First-principles data

Q: What does r²SCAN+rVV10 give for the reaction MoO2Br2 → MoO2Br2* (between the inhibitors) at a full inhibitor layer of butanethiol (bound by BuSH → C4H9S* + ½ H2; 6.1 per nm²), less one molecule per cell, on clean W(110) (slab cell with a surface area of 1.48 nm²) (remark: not checked against measurements; other bonds change too; the inhibitors move aside, over an unknown barrier; the reference layer relaxed to a lower form)?
A: The energy change of reaction from isolated reactants to adsorbed products is -4.06 eV.

Task: estimate the r²SCAN+rVV10 result for the reaction Co(CO)3(NO) → Co(CO)3* + NO* on bare TiN(100) surface (slab cell with a surface area of 1.16 nm²) (remark: not checked against measurements).
Answer: E(adsorbed products) − E(separated reactants), with the surface annealed -2.93 eV

Q: What does HSE06-D3(BJ)//r²SCAN+rVV10 give for the reaction Ru(dmbd)(CO)3 → Ru(dmbd)(CO)2* + CO (Ru(dmbd)(CO)3 = tricarbonyl(2,3-dimethylbutadiene)ruthenium) on hydroxylated m-HfO₂(1̄11) (2.3 terminal OH/nm², 2.3 bridging OH/nm²) (slab cell with a surface area of 1.31 nm²) (remark: not checked against measurements)?
A: The energy change of reaction from isolated reactants to adsorbed products is -0.49 eV, the ΔEr for non-interacting reactants going to non-interacting products is 0.13 eV and the reaction energy for desorption of the gaseous product is 0.62 eV.

Task: estimate the optB88-vdW//r²SCAN+rVV10 result for the reaction MoCl5 → MoCl4* + Cl* at a full inhibitor layer of aniline (bound by aniline + OH* → C6H6N* + H2O; 3.8 per nm²) on amorphous RuO₂ film on Ru(0001) bearing 3.8 OH/nm² (model of the native oxide on Ru) (slab cell with a surface area of 1.57 nm²) (remark: not checked against measurements; its electronic state is in doubt; one patch of a glass that a learned potential made).
Answer: energy change of reaction from isolated reactants to adsorbed products -0.88 eV

Task: estimate the rev-vdW-DF2//r²SCAN+rVV10 result for the reaction RuCpEt(CO)2 → C9H9O2Ru* + H* (by C-H scission, on the surface's metal atoms; RuCpEt(CO)2 = dicarbonyl(cyclopentadienyl)(ethyl)ruthenium) on bare TaN(100) (cubic, distorted) (slab cell with a surface area of 1.54 nm²) (remark: not checked against measurements; a structure isn't fully relaxed; its electronic state is in doubt; the ideal slab's distortion is peculiar to this cell).
Answer: energy change of reaction from isolated reactants to adsorbed products -2.65 eV

Q: What does r²SCAN+rVV10 give for the reaction Mn(iPr-amd)2 → Mn(iPr-amd)* + iPr-amd* (Mn(iPr-amd)2 = bis(N,N'-diisopropylacetamidinato)manganese) on clean Cu(111) (slab cell with a surface area of 1.48 nm²) (remark: not checked against measurements)?
A: The energy change of reaction from isolated reactants to adsorbed products is -2.57 eV.

Task: estimate the HSE06-D3(BJ)//r²SCAN+rVV10 result for the reaction O-[C5H10F3Si]* + Ru(EtCp)2 → O-Ru(EtCp)* + [C5H10F3Si]EtCp (Ru(EtCp)2 = bis(ethylcyclopentadienyl)ruthenium) at a full inhibitor layer of (dimethylamino)dimethyl(3,3,3-trifluoropropyl)silane (bound by SiMe2(C2H4CF3)(NMe2) + H* → SiC5H10F3* + C2H7N; 2.1 per nm²) on amorphous SiO₂ surface with an OH density of 4.1 nm⁻² (slab cell with a surface area of 1.45 nm²) (remark: not checked against measurements; one patch of a glass that a learned potential made; the slab has a lower form).
Answer: energy change of reaction from isolated reactants to adsorbed products 2.78 eV and ΔEr for non-interacting reactants going to non-interacting products 3.77 eV

Task: estimate the r²SCAN+rVV10 result for the reaction Mo(CO)3(cht·H)* + H2 → Mo(CO)2(cht·H)(H2)* + CO on amorphous TiO2 with 4.1 OH per nm², carrying the product of O-H* + Mo(cht)(CO)3 → O-Mo(CO)3(cht·H)* (1.46 nm² cell) (remark: not checked against measurements; one patch of a glass that a learned potential made).
Answer: energy change of reaction from isolated reactants to adsorbed products 0.61 eV, ΔEr for non-interacting reactants going to non-interacting products 1.02 eV and reaction energy for desorption of the gaseous product 0.41 eV

Task: estimate the rev-vdW-DF2//r²SCAN+rVV10 result for the reaction O-[C6H11]* + Ru(EtCp)2 → O-Ru(EtCp)* + [C6H11]EtCp (Ru(EtCp)2 = bis(ethylcyclopentadienyl)ruthenium) at a full inhibitor layer of 3-hexyne (bound by hexyne + H* → C6H11*; 2.8 per nm²), less one molecule per cell, on Cu₂O(100) surface bearing 5.6 bridging OH groups per nm², representing the native oxide of copper (slab cell with a surface area of 1.43 nm²) (remark: not checked against measurements).
Answer: energy change of reaction from isolated reactants to adsorbed products 1.52 eV and ΔEr for non-interacting reactants going to non-interacting products 1.64 eV

Task: estimate the optB88-vdW//r²SCAN+rVV10 result for the reaction Ru(tmm)(CO)3 → Ru(tmm)(CO)2* + CO (Ru(tmm)(CO)3 = tricarbonyl(trimethylenemethane)ruthenium) on 2×1-reconstructed Si(100) with both atoms of each dimer terminated by one Cl apiece (slab cell with a surface area of 1.18 nm²) (remark: not checked against measurements).
Answer: energy change of reaction from isolated reactants to adsorbed products 0.92 eV, ΔEr for non-interacting reactants going to non-interacting products 1.12 eV and reaction energy for desorption of the gaseous product 0.20 eV

Q: What does rev-vdW-DF2//r²SCAN+rVV10 give for the reaction C5H4N* + H2 → pyridine + H* at a full inhibitor layer of pyridine (bound by pyridine → C5H4N* + H*; 3.8 per nm²) on clean C54-TiSi₂(001) (slab cell with a surface area of 1.57 nm²) (remark: r2SCAN+rVV10 missed its lab check on layers' densities and losses; other bonds change too; the slab has a lower form)?
A: The energy change of reaction from isolated reactants to adsorbed products is 0.49 eV, the ΔEr for non-interacting reactants going to non-interacting products is 1.77 eV and the reaction energy for desorption of the gaseous product is 1.28 eV.

Task: estimate the optB88-vdW//r²SCAN+rVV10 result for the reaction NiCp2 → C10H9Ni* + H* (by C-H scission; NiCp2 = bis(cyclopentadienyl)nickel) at a full inhibitor layer of (dimethylamino)trimethylsilane (bound by SiMe3(NMe2) → SiC5H14N* + ½ H2; 1.9 per nm²) on clean Ru(0001) (slab cell with a surface area of 1.57 nm²) (remark: not checked against measurements; the inhibitors move aside, over an unknown barrier).
Answer: energy change of reaction from isolated reactants to adsorbed products -0.99 eV

Task: estimate the r²SCAN+rVV10 result for the reaction Hf(MeCp)2Me2 → HfC12H13* + H* + CH3* + CH3* (in which further bonds part too; Hf(MeCp)2Me2 = dimethylbis(methylcyclopentadienyl)hafnium) on bare Mo(110) (1.12 nm² cell) (remark: not checked against measurements; other bonds change too).
Answer: energy change of reaction from isolated reactants to adsorbed products -4.19 eV

Q: What does rev-vdW-DF2//r²SCAN+rVV10 give for the reaction Ru(tmm)(CO)3 → Ru(tmm)(CO)2* + CO (Ru(tmm)(CO)3 = tricarbonyl(trimethylenemethane)ruthenium) at a full inhibitor layer of pinacolborane (bound by HBpin + H* → BC6H12O2* + H2; 1.7 per nm²), less one molecule per cell, on amorphous Si₃N₄ with 4.3×10¹⁴ cm⁻² NH₂ and 4.3×10¹⁴ cm⁻² NH (slab cell with a surface area of 1.16 nm²) (remark: not checked against measurements; its edge-sharing tetrahedra may be unusually reactive; one patch of a glass that a learned potential made; the slab has a lower form)?
A: The energy change of reaction from isolated reactants to adsorbed products is 0.14 eV and the ΔEr for non-interacting reactants going to non-interacting products is 0.46 eV.

Task: estimate the optB88-vdW//r²SCAN+rVV10 result for the reaction O-H* + SiMe2(C2H4CF3)(NMe2) → O-SiMe2(C2H4CF3)* + HNMe2 (SiMe2(C2H4CF3)(NMe2) = (dimethylamino)dimethyl(3,3,3-trifluoropropyl)silane) on amorphous Al₂O₃ surface with an OH density of 7.2 nm⁻² (slab cell with a surface area of 1.11 nm²) (remark: not checked against measurements; one patch of a glass that a learned potential made; the slab has a lower form).
Answer: energy change of reaction from isolated reactants to adsorbed products -2.27 eV and reaction energy for desorption of the gaseous product 0.93 eV

Q: What does optB88-vdW//r²SCAN+rVV10 give for the reaction Ge-H* + MoOCl4 → Ge-Cl* + MoHOCl3 on Si0.5Ge0.5(100), with OH on each dimer's Si and H on its Ge, on alternate sides of the row (1.22 nm² cell) (remark: not checked against measurements; one random arrangement of the alloy)?
A: The energy change of reaction from isolated reactants to adsorbed products is -1.06 eV, the ΔEr for non-interacting reactants going to non-interacting products is -0.28 eV and the reaction energy for desorption of the gaseous product is 0.78 eV.

Task: estimate the HSE06-D3(BJ)//r²SCAN+rVV10 result for the reaction Ru(EtCp)* + H2 → RuH* + EtCpH on amorphous WO3 with 4.1 OH per nm² (a model of tungsten's native oxide), carrying the product of O-H* + Ru(EtCp)(dmpd) → O-Ru(EtCp)* + Hdmpd (slab cell with a surface area of 1.46 nm²) (remark: not checked against measurements; a structure isn't fully relaxed; one patch of a glass that a learned potential made; the precursor's own reaction is doubtful).
Answer: ΔEr for non-interacting reactants going to non-interacting products 3.52 eV and reaction energy for desorption of the gaseous product 3.43 eV

Task: estimate the HSE06-D3(BJ)//r²SCAN+rVV10 result for the reaction [C5H4N]H* + HfCl4 → [C5H4N]HfCl3* + HCl at a full inhibitor layer of pyridine (bound by pyridine → C5H4N* + H*; 2.0 per nm²) on amorphous MoO₃, OH coverage 4.1 nm⁻² (native MoOx model) (slab cell with a surface area of 1.46 nm²) (remark: not checked against measurements; a structure isn't fully relaxed; one patch of a glass that a learned potential made).
Answer: ΔEr for non-interacting reactants going to non-interacting products 0.41 eV

Task: estimate the optB88-vdW//r²SCAN+rVV10 result for the reaction O-[C3H9Si]* + MoO2Cl2 → O-MoO2Cl* + [C3H9Si]Cl at a full inhibitor layer of (dimethylamino)trimethylsilane (bound by SiMe3(NMe2) + H* → SiC3H9* + C2H7N; 2.3 per nm²) on hydroxylated rutile SnO₂(110), with 4.7 terminal OH and 4.7 bridging OH per nm² (slab cell with a surface area of 1.29 nm²) (remark: not checked against measurements; sensitive to the slab's thickness).
Answer: energy change of reaction from isolated reactants to adsorbed products -0.28 eV and ΔEr for non-interacting reactants going to non-interacting products 0.26 eV

Q: What does optB88-vdW//r²SCAN+rVV10 give for the reaction [C4H9S]* + MoO2Cl2 → Cl* + [C4H9S]MoO2Cl at a full inhibitor layer of butanethiol (bound by BuSH + OH* → C4H9S* + H2O; 5.5 per nm²), less one molecule per cell, on wurtzite ZnO(0001) surface hydroxylated with 5.6 OH/nm² at bridging sites (slab cell with a surface area of 1.44 nm²) (remark: not checked against measurements; in the adsorbed product the ligand only bridges to the surface; other bonds change too; the polar slab has an unscreened field)?
A: The energy change of reaction from isolated reactants to adsorbed products is -0.65 eV.

Q: What does HSE06-D3(BJ)//r²SCAN+rVV10 give for the reaction C2H5O* → C2H4O + H* at a full inhibitor layer of ethanol (bound by EtOH + OH* → C2H5O* + H2O; 5.7 per nm²) on wz-CoO(0001) with 5.7 bridging OH nm⁻², as a model of the native oxide on cobalt (slab cell with a surface area of 1.40 nm²) (remark: r2SCAN+rVV10 missed its lab check on layers' densities and losses)?
A: The heat of reaction at the DFT energy level (ΔE), to adsorbed products is 1.34 eV, the energy of reaction to the separated products is 2.24 eV and the reaction energy for desorption of the gaseous product is 0.90 eV.

Task: estimate the rev-vdW-DF2//r²SCAN+rVV10 result for the reaction C5H14NSi* → CH3* + C4H11NSi* at a full inhibitor layer of (dimethylamino)trimethylsilane (bound by SiMe3(NMe2) → SiC5H14N* + ½ H2; 2.0 per nm²) on bare Co(0001) (1.47 nm² cell) (remark: r2SCAN+rVV10 missed its lab check on layers' densities and losses; the products may lie far above their lowest places).
Answer: heat of reaction at the DFT energy level (ΔE), to adsorbed products 0.13 eV